We ran TM on PrYO2 [R-3m] and found that its density of states N(E) averaged over approximately E<sub>F</sub> ± 0.2 eV is 0.641 states/eV per atom, its mean carrier speed at the Fermi energy is 1.317 10⁵ m/s, its spin polarisation of the electronic states near the Fermi level is 69.49 % and its maximum site-projected spin moment is 1.900 Bohr magnetons.
We ran r²SCAN+SOC on IrRh2Pt [I4/mmm] and found that its density of states N(E) averaged over approximately E<sub>F</sub> ± 0.2 eV is 1.146 states/eV per atom and its mean carrier speed at the Fermi energy is 4.060 10⁵ m/s.
We ran HISS on orthorhombic Ta<sub>2</sub>WVC<sub>4</sub> [Pmm2, no. 25] and found that its density of states N(E) averaged over approximately E<sub>F</sub> ± 0.2 eV is 0.446 states/eV per atom.
When CaAuSb [P63mc] (-2.4% uniaxial strain along [1-100]) is calculated with revTPSS, the density of states N(E) averaged over approximately E<sub>F</sub> ± 0.2 eV is 0.118 states/eV per atom.
We ran OFR2 on Hf3VAl2C2 [P3m1] (remark: doubtful: the average over energy may be far from the value at the Fermi level itself, and can even change the other way) and found that its density of states N(E) averaged over approximately E<sub>F</sub> ± 0.2 eV is 0.444 states/eV per atom.
We ran LDA on tetragonal BaIn<sub>2</sub>Ga<sub>2</sub> [I4/mmm, no. 139] (at 4 GPa) and found that its density of states N(E) averaged over approximately E<sub>F</sub> ± 0.2 eV is 0.206 states/eV per atom.
We ran rev-vdW-DF2 on tetragonal YPdAuAg [I-4m2, no. 119] and found that its density of states N(E) averaged over approximately E<sub>F</sub> ± 0.2 eV is 0.493 states/eV per atom and its mean carrier speed at the Fermi energy is 4.660 10⁵ m/s.
We ran LDA on Au and found that its density of states N(E) averaged over approximately E<sub>F</sub> ± 0.2 eV is 0.293 states/eV per atom and its mean carrier speed at the Fermi energy is 13.14 10⁵ m/s.
When tetragonal Nb<sub>5</sub>Ni [P4/mmm, no. 123] is calculated with r2SCAN, the density of states N(E) averaged over approximately E<sub>F</sub> ± 0.2 eV is 1.143 states/eV per atom.
When tetragonal Ba<sub>2</sub>ZrTaO<sub>6</sub> [P4/mmm, no. 123] is calculated with HSE06, the density of states N(E) averaged over approximately E<sub>F</sub> ± 0.2 eV is 0.198 states/eV per atom.
When trigonal NbPd<sub>2</sub>P<sub>2</sub> [P-3m1, no. 164] is calculated with LDA, the density of states N(E) averaged over approximately E<sub>F</sub> ± 0.2 eV is 0.565 states/eV per atom.
We ran r²SCAN+rVV10 on rhombohedral V<sub>2</sub>SbS [R3m, no. 160] and found that its density of states N(E) averaged over approximately E<sub>F</sub> ± 0.2 eV is 1.092 states/eV per atom and its mean carrier speed at the Fermi energy is 2.547 10⁵ m/s.
We ran r²SCAN-L on hexagonal HfNiP [P-6m2, no. 187] (-1.2% biaxial strain in the (0001) plane) and found that its density of states N(E) averaged over approximately E<sub>F</sub> ± 0.2 eV is 0.532 states/eV per atom, its mean carrier speed at the Fermi energy is 4.267 10⁵ m/s, its strain energy E<sub>s</sub> is 5.512 meV atom⁻¹ and its average in-plane stress (tensile positive) is -4.954 GPa.
When Sr2PdCu [R3m] (-2% biaxial strain in the (11-20) plane) is calculated with mBEEF, the density of states N(E) averaged over approximately E<sub>F</sub> ± 0.2 eV is 0.651 states/eV per atom and the mean carrier speed at the Fermi energy is 4.786 10⁵ m/s.
We ran WC on Pt2AgIn [P4/mmm] and found that its density of states N(E) averaged over approximately E<sub>F</sub> ± 0.2 eV is 0.240 states/eV per atom and its mean carrier speed at the Fermi energy is 5.788 10⁵ m/s.
We ran r2SCAN on rhombohedral Al<sub>5</sub>As<sub>2</sub>Sb<sub>3</sub> [R-3m, no. 166] and found that its density of states N(E) averaged over approximately E<sub>F</sub> ± 0.2 eV is 0.376 states/eV per atom.
We ran r2SCAN on CaScZn4 [Pmmm] (+2% biaxial strain in the (001) plane, other dimensions held) and found that its density of states N(E) averaged over approximately E<sub>F</sub> ± 0.2 eV is 0.541 states/eV per atom, its strain energy E<sub>s</sub> is 6.896 meV atom⁻¹ and its average in-plane stress (tensile positive) is 2.783 GPa.
We ran HSE06 on orthorhombic AgSi [Immm, no. 71] and found that its density of states N(E) averaged over approximately E<sub>F</sub> ± 0.2 eV is 0.233 states/eV per atom and its mean carrier speed at the Fermi energy is 7.609 10⁵ m/s.
When tetragonal FeIr<sub>2</sub>Rh [I-4m2, no. 119] (at 2 GPa) is calculated with LDA (VWN), the density of states N(E) averaged over approximately E<sub>F</sub> ± 0.2 eV is 1.158 states/eV per atom, the mean carrier speed at the Fermi energy is 3.478 10⁵ m/s, the spin polarisation of the electronic states near the Fermi level is 0.78 % and the maximum site-projected spin moment is 2.411 Bohr magnetons.
When Rh3Sn [I4/mmm] is calculated with PBEsol, the density of states N(E) averaged over approximately E<sub>F</sub> ± 0.2 eV is 1.297 states/eV per atom and the mean carrier speed at the Fermi energy is 2.046 10⁵ m/s.
We ran PBEsol on cubic RhPtAl<sub>2</sub> [Fm-3m, no. 225] and found that its density of states N(E) averaged over approximately E<sub>F</sub> ± 0.2 eV is 0.635 states/eV per atom, its mean carrier speed at the Fermi energy is 4.878 10⁵ m/s, its Drude ħω_p (rms average over x, y and z) is 6.500 eV, its ρ<sub>0λ</sub> averaged over transport directions is 7.670 10⁻¹⁶ Ω m² and its structural energy difference relative to the I4/mmm form is 28.62 meV atom⁻¹.
When cubic ZrCuIn [F-43m, no. 216] is calculated with GAM, the density of states N(E) averaged over approximately E<sub>F</sub> ± 0.2 eV is 0.210 states/eV per atom, the mean carrier speed at the Fermi energy is 2.594 10⁵ m/s, the Voigt–Reuss–Hill shear modulus is 51.14 GPa, the polycrystalline Young's modulus (Hill) is 126.8 GPa, the c<sub>11</sub> is 157.6 GPa and the c<sub>12</sub> is 43.20 GPa.
When Heusler ZrCu<sub>2</sub>In (at 8 GPa) is calculated with LDA, the density of states N(E) averaged over approximately E<sub>F</sub> ± 0.2 eV is 0.302 states/eV per atom and the mean carrier speed at the Fermi energy is 7.295 10⁵ m/s.
When tetragonal HfZrPdZn [P4mm, no. 99] is calculated with WC, the density of states N(E) averaged over approximately E<sub>F</sub> ± 0.2 eV is 0.880 states/eV per atom and the mean carrier speed at the Fermi energy is 2.932 10⁵ m/s.